First-principles data

Within DFT-LDA, Ir2In3 (space group P-3m1) is found to have a mean density of states in a window of roughly ±0.2 eV centred on EF of 0.588 states/eV per atom.
Within r2SCAN meta-GGA, a neutral Ca-on-Mg antisite defect (Ca_Mg) in tetragonal CaMg2Cu4 (space group I4/mmm, No. 139) (28 atoms/cell) is found to have a mean density of states in a window of roughly ±0.4 eV centred on EF of 0.370 states/eV per atom.
Within DFT (PBEsol), orthorhombic BaAg4 (space group Fmmm, No. 69) is found to have a mean density of states in a window of roughly ±0.4 eV centred on EF of 0.339 states/eV per atom.
A neutral Mn-on-Ge antisite defect (Mn_Ge) (site 3 of 4) in hexagonal ScMn6GaGe5 (space group P-6m2, No. 187) (39 atoms/cell) was studied in HSE06 hybrid DFT, where its mean density of states in a window of roughly ±0.4 eV centred on EF equals 0.355 states/eV per atom, its spin polarisation of the electronic states near the Fermi level equals -28.62 %, its net spin magnetisation per cell equals 65.09 μB and its largest on-site spin moment equals 4.115 μB.